First-principles data

| crystal | space group | system | theory | remark | me* [m_e] |
|---|---|---|---|---|---|
| Cd2HgSTe2 | Imm2 | - | SCAN | doubtful: the gap is so narrow that the bands may be inverted | 0.03 |
| MgZn2O3 | Cmc2_1, No. 36 | - | LDA | - | 0.23 |
| SbPO4 | P2_1/m, No. 11 | ultrathin sheet, 1 monolayer | PBE+D4 | - | 1.45 |
| 3R-MoSSe | - | - | LDA | - | 0.58 |